crystal & symmetry & case & theory & remark & substitution energy [eV] \\
\hline
ScTe & P63/mmc & Cl substituting for Te (site 2 of 2), 1 in 16 & DFT (r2SCAN) & - & 0.5 \\
InCaGe & P6$_{3}$/mmc & tantalum-on-calcium substitution (Ta$_\text{Ca}$) (next to 6 Ge), substitution level 1/12 & hybrid DFT (HSE06) & doubtful: it includes the strain energy of another functional's geometry & 3.6 \\